Computed values

Calculations on Al_Zr in beta-BrNZr with r²SCAN+rVV10 with HSE06 band edges (remark: further charges may be stable) yield a (+2/-1) CTL above the VBM of 0.34 eV and a (+2/-1) CTL below the CBM of 2.03 eV.
With r²SCAN, we obtain for tetragonal AuCs2F4 in P4/mmm, #123 an Au quadrupolar coupling constant CQ (absolute value) of 307 MHz and a highest pure quadrupole resonance frequency of gold of 154 MHz.
With r²SCAN, we obtain for NiPd2Pt2 in I4/mmm a principal component of the electric field gradient at the platinum site of 2.36 ×10²¹ V/m² and a Pt quadrupolar asymmetry parameter ηQ of 0.00.
Calculations on rhombohedral CoO12Rb2Te3 in R-3m, #166 with r²SCAN yield a calculated band gap Eg of 0.61 eV.
With r²SCAN+SOC, we obtain for p-type transport in orthorhombic PtS5Ta in Cmcm, #63 (remark: The undoped crystal's own electrons and holes change the coefficient by 10 μV/K or more up to 10²⁰ per cm³ at 300 K, up to 10²¹ at 600 K and up to 10²¹ at 900 K, and the second set's often at heavier doping and lower temperature too. Those values hang on the overlap, and on giving electrons and holes the same relaxation time. r2SCAN can close a real gap. HSE06 gives these bands no gap) a Seebeck coefficient α for a doping density of 1e+21/cm³ at 300 K of 8 μV K⁻¹.
Calculations on orthorhombic Au2La2Sn in Immm, #71 with r²SCAN yield a principal component of the electric field gradient at the gold site of 22.2 ×10²¹ V/m² and an Au quadrupolar asymmetry parameter ηQ of 0.18.
Calculations on Ca2RhPt3Si4 in P-4m2 with r²SCAN yield a principal component of the electric field gradient at the rhodium site of -1.82 ×10²¹ V/m².
With r²SCAN+SOC, we obtain for Fe5Co in P2/m a Co orbital moment for magnetization along [1 0 0.02] of 0.070 Bohr magnetons.
Calculations on MnV4O12 in C2 (at 300 K) with r²SCAN+U yield a phonon thermal conductivity of 1.5 W/mK, a lattice contribution to thermal conductivity in the isotopically pure limit of 1.5 W/mK, a lattice thermal conductivity of a polycrystal with 100 nm grains of 1.4 W/mK, a lattice thermal diffusivity of 0.68 mm²/s and a heat-capacity-weighted mean anharmonic linewidth relative to frequency (%) of 3.1.
Calculations on FeCoPd2 in Cm with r²SCAN+SOC yield a Fe orbital moment for magnetization along [−0.23 0 1] of 0.062 Bohr magnetons, a Co orbital moment for magnetization along [−0.23 0 1] of 0.085 Bohr magnetons, a Fe orbital moment for magnetization along [0.72 0 1] of 0.048 Bohr magnetons and a Co orbital moment for magnetization along [0.72 0 1] of 0.087 Bohr magnetons.
With r²SCAN, we obtain for cubic CCo3Ta3 in Fd-3m, #227 (remark: has imaginary modes) a most negative phonon frequency of -98 1/cm and a high-frequency edge of the phonon DOS of 720 1/cm.
Calculations on monoclinic Ga2In8Sn in C2/m, #12 with r²SCAN yield an energy above the ground-state hull of 83 meV atom⁻¹.
With r²SCAN, we obtain for the Mössbauer signal from 197Au nuclei in monoclinic AuCLa3 in C2/m, #12 a gold quadrupole splitting Δ of -2.61 mm/s, a principal component of the electric field gradient at the gold site of -24.3 ×10²¹ V/m² and an Au quadrupolar asymmetry parameter ηQ of 0.23.
With r²SCAN+SOC, we obtain for tetragonal Co9Si4Y in I4/mcm, #140 a m_orb(Y) for M ∥ a of -0.006 Bohr magnetons.
Calculations on MgIrO4 in Pnc2 with r²SCAN yield an Ir quadrupolar coupling constant CQ (absolute value) of 638 MHz and a highest pure quadrupole resonance frequency of iridium of 319 MHz.
With r²SCAN, we obtain for rhombohedral Ba2O6TaYb in R-3, #148 a calculated lowest direct bandgap of 1.05 eV and a calculated band gap including spin-orbit coupling of 0.68 eV.
Calculations on orthorhombic In4PbSr3 in Cmcm, #63 with HSE06+SOC yield a Seebeck coefficient at zero doping and T = 300 K of 3 μV K⁻¹, a Seebeck coefficient at zero doping and T = 600 K of 2 μV K⁻¹ and a Seebeck coefficient at zero doping and T = 900 K of 3 μV K⁻¹.
Calculations on the Mössbauer signal from 193Ir nuclei in tetragonal HfIrNiZn in I-4m2, #119 with r²SCAN yield an iridium quadrupole splitting Δ of 0.47 mm/s, a principal component of the electric field gradient at the iridium site of 3.05 ×10²¹ V/m² and an Ir quadrupolar asymmetry parameter ηQ of 0.00.
With HSE06, we obtain for Ni_In in cubic Al3InP4 in P-43m, #215 (remark: further charges may be stable) a (0/-1) CTL above the VBM of 0.73 eV, a (0/-1) CTL below the CBM of 1.68 eV, a (-1/-2) CTL above the VBM of 2.07 eV and a (-1/-2) CTL below the CBM of 0.34 eV.
Calculations on triclinic C24H24O2S6 in P-1, #2 with r²SCAN+rVV10 shifted to the HSE06 gap yield a direct contribution to the absorption coefficient at 589 nm of 3.9 per μm.
With r²SCAN+rVV10 with HSE06 band edges, we obtain for R-3m SrSn2As2(0001) on Pnma BiF3(100) (remark: this method failed a lab check: a barrier's change between two metals on one substrate) a ΦBn of 0.79 eV.
Calculations on monoclinic Br5Cs6 in C2/m, #12 with r²SCAN+rVV10 yield a heat of formation of -1.82 eV/atom.
Calculations on the Mössbauer signal from 197Au nuclei in tetragonal AuMnPdZn in I-4m2, #119 with r²SCAN yield a gold quadrupole splitting Δ of 0.24 mm/s, a principal component of the electric field gradient at the gold site of 2.31 ×10²¹ V/m² and an Au quadrupolar asymmetry parameter ηQ of 0.08.
Calculations on tetragonal Fe2NiPt9 in P4/mmm, #123 with r²SCAN yield a principal component of the electric field gradient at the iron site of -0.20 ×10²¹ V/m².